MACE-MPA-0 (machine-learned potential) gives Ru3Co5 (Pmm2) (-3% (010) biaxial strain) a strain energy of 32.14 meV/atom and a ⟨σ∥⟩ (tension positive) of -14.54 GPa.

GGA-PBEsol predicts that CuAgInSn (P3m1) (+2% (10-10) biaxial strain) has a lattice parameter c of 5.359 angstrom, a density of 7.949 g/cm³, a mean nearest-neighbour distance of 2.613 angstrom, a min. Cu–1NN distance of 2.576 angstrom and a perpendicular strain ε⊥ along the (10-10) normal of -1.981 %.

SevenNet-0 (machine-learned potential) predicts that Cs4TlVP4 (I222) has a mean atomic volume of 37.2 Å3/atom.

r²SCAN gives Pt (Fm-3m) a near-Fermi-level density of states (DOS, window half-width ≈ 0.2 eV) of 1.747 states/eV per atom, a mean Fermi speed of 4.364 10⁵ m/s, a modulus of rigidity (Hill average) of 49.10 GPa, a modulus of elasticity (Hill average) of 139.0 GPa, a stiffness matrix element C11 of 331.5 GPa and a stiffness matrix element C12 of 246.3 GPa. As measured, Pt (Fm-3m) has a shear modulus of 61.2 GPa (fcc), a Young's modulus of 168 GPa (isotropic), a C11 of 346.7 GPa (single crystal, 300 K) and a C12 of 250.7 GPa (cubic, single crystal).

PBE+U gives La2CoVO6 (P2_1/c) a mean atomic volume of 12.5 Å3/atom.

GGA-PBE gives RuCoPtSi6 (Cmcm) a mean atomic volume of 14.7 Å3/atom.

PET-OMat-S (machine-learned potential) gives ScMn2Sb2 (P-3m1) a modulus of rigidity (Hill average) of 15.28 GPa, a modulus of elasticity (Hill average) of 40.32 GPa, a stiffness matrix element C11 of 69.92 GPa, a stiffness matrix element C12 of 24.80 GPa, a stiffness matrix element C13 of 21.23 GPa and a stiffness matrix element C33 of 61.26 GPa.

EAM (force field) predicts that Co5PtNi4 (P3m1) has a stiffness matrix element C44 of 59.03 GPa, a Poisson's ratio νH in the Hill approximation of 0.340, a polycrystalline longitudinal sound velocity of 4.990 km s⁻¹, a transverse wave speed cT in a polycrystalline solid of 2.458 km s⁻¹ and a θD from elastic constants of 365.2 K.